Computed values

According to HSE06, Cl substituting for Se in NaSe (space group P63/mmc) (1 in 16) (remark: doubtful: it includes the strain energy of another functional's geometry) has a substitution energy of -0.70 eV.

According to r²SCAN+SOC, a neutral vacancy on the Sc sublattice (V_Sc) (next to 12 Al, 1 Hf and 3 Sc) in Al₈HfSc₃ (space group Cm) (36-atom cell, μi = μi(pure element)) (remark: doubtful: it includes the strain energy of another functional's geometry) has a ΔEf of 2.86 eV.

According to r2SCAN, the (010) surface of MgGa5 (space group C2/m) (8.0 Å film) (remark: doubtful: it includes the strain energy of another functional's geometry) has a surface formation energy of 0.68 J m-2.

At the BEEF-vdW level, Mn2Rh3Ge (space group P-3m1) shows an electronic density of states near the Fermi level (within about 0.2 eV) of 0.257 states/eV per atom, a spin polarisation near the Fermi level of 77.48 % and a largest local magnetic moment (spin contribution) of 3.655 Bohr magnetons.

According to HSE06, BaGe₂Ru₂ (space group Fddd) has a calculated band-gap energy of 0.00 eV.

According to PBEsol, MnO₄Ti (space group P2/c) (remark: not the ground state) has an isotropic aggregate VS of 4.802 km s⁻¹ and a θD from elastic constants of 751.8 K.

According to DD-r²SCANH, S substituting for O (site 2 of 3) in Sr3Hf2O7 (space group Ccce) (1 in 14) has a calculated largest eigenvalue gap in the neighborhood of the Fermi level of 6.436 eV and a calculated E_gap (HOMO-LUMO) of 6.436 eV.

At the r2SCAN level, substitutional Al on the Ni site (Al_Ni) (next to 4 Ir and 8 Ni) in IrNi₂Rh (space group P4mm) (site fraction 1/16) (remark: doubtful) shows a substitution energy of -1.78 eV.

At the r²SCAN+SOC level, the (110) surface of TiWN (space group I41md) (4.5 Å film) shows a surface formation energy of 3.03 J m-2.

At the r²SCAN-L level, BaSr4Zn (space group P4/mmm) shows a calculated band-gap energy of 0.00 eV.

At the LDA level, Sn substituting for Ga in Ga2AlAs3 (space group I-4m2) (under -1.2% of biaxial strain in the (001) plane, 1 in 10) (remark: doubtful: it includes the strain energy of another functional's geometry) shows a substitution energy of 1.45 eV.

At the LDA level, the (0001) face of Ag₂S₂Sr (space group P-3m1) (6.9 Å slab) shows an E_vac − E_VBM of 4.84 eV.

At the LDA level, Ag₂Ir₄Rh (space group Cmcm) shows an electronic density of states near the Fermi level (within about 0.4 eV) of 1.066 states/eV per atom.

According to HSE06+D3(BJ), neutral Cl on the Br site (Cl_Br) (site 1 of 2) in Br₂ClIn (space group C2) (32-atom cell, μi = μi(pure element)) (remark: doubtful: it includes the strain energy of another functional's geometry) has a ΔEf of -0.18 eV.

At the HSE06 level, In substituting for Zn (5-fold site) in Ca2Pt4Zn3Sn (space group P-4m2) (1 in 12) shows an electronic density of states near the Fermi level (within about 0.4 eV) of 0.290 states/eV per atom.

At the HSE06 level, Ge substituting for Pb in K2PbSeTe (space group P-1) (1 in 6) shows a substitution energy of 0.46 eV.